Computed values

GGA-PBEsol predicts that GeSi5C6 in P3m1 (+3% uniaxial strain along [11-20]) has a mean lateral strain ε<sub>lat</sub> of -0.472 %.
GGA-PBEsol gives Sr2RuSnO6 in I4/m, no. 87 (-0.5% uniaxial strain along [001]) a mean lateral strain ε<sub>lat</sub> of 0.161 %.
GGA-PBEsol predicts that alpha-silicon nitride (-1% uniaxial strain along [0001]) has a mean lateral strain ε<sub>lat</sub> of 0.232 %.
GGA-PBEsol predicts that TaNbCo<sub>6</sub> in P-6m2, No. 187 (+3.6% uniaxial strain along [1-100]) has a mean lateral strain ε<sub>lat</sub> of -0.953 %.
GGA-PBEsol predicts that HfZr<sub>2</sub>N<sub>3</sub> in I4/mmm, No. 139 (-0.8% uniaxial strain along [001]) has a mean lateral strain ε<sub>lat</sub> of 0.133 %.
GGA-PBEsol predicts that Sn<sub>3</sub>GeTe<sub>4</sub> in R3m, No. 160 (-2.4% uniaxial strain along [11-20]) has a mean lateral strain ε<sub>lat</sub> of 0.811 %.
GGA-PBEsol predicts that Co<sub>6</sub>ZrSiGe<sub>5</sub> in P-6m2, No. 187 (+1.5% uniaxial strain along [1-100]) has a mean lateral strain ε<sub>lat</sub> of -0.315 %.
GGA-PBEsol predicts that CdHgTe<sub>2</sub> in P3m1, No. 156 (-0.5% uniaxial strain along [11-20]) has a mean lateral strain ε<sub>lat</sub> of 0.179 %.
GGA-PBEsol predicts that BaAlGeH in P3m1, No. 156 (-2.25% uniaxial strain along [0001]) has a mean lateral strain ε<sub>lat</sub> of 0.384 %.
GGA-PBEsol predicts that BaSrPt<sub>2</sub>As<sub>2</sub> in P-3m1, No. 164 (-3% uniaxial strain along [11-20]) has a mean lateral strain ε<sub>lat</sub> of 1.161 %.
r2SCAN+rVV10 gives ReNCl4 in I4 (+1.6% uniaxial strain along [001]) a mean lateral strain ε<sub>lat</sub> of -0.438 %.
r²SCAN gives W2MoO9 in P-3m1 (-1.5% uniaxial strain along [0001]) a mean lateral strain ε<sub>lat</sub> of 0.554 %.
r²SCAN predicts that SnGeSi in P3m1, No. 156 (+2.4% uniaxial strain along [0001]) has a mean lateral strain ε<sub>lat</sub> of -0.402 %.
GGA-PBEsol gives AgNbS<sub>3</sub> in R3c, No. 161 (+3.6% uniaxial strain along [1-100]) a mean lateral strain ε<sub>lat</sub> of -1.435 %.
r²SCAN gives In<sub>5</sub>PAs<sub>4</sub> in I-4m2, No. 119 (+1.5% uniaxial strain along [110]) a mean lateral strain ε<sub>lat</sub> of -0.518 %.
GGA-PBEsol predicts that Sr<sub>2</sub>MnCoO<sub>6</sub> in P4/mmm, No. 123 (-1% uniaxial strain along [110]) has a mean lateral strain ε<sub>lat</sub> of 0.298 %.